DFT results

orthorhombic TaIrSi (Pnma), (110)-oriented surface, film 9.7 angstroms in thickness by r2SCAN+SOC -> surface energy 2.88 J/m2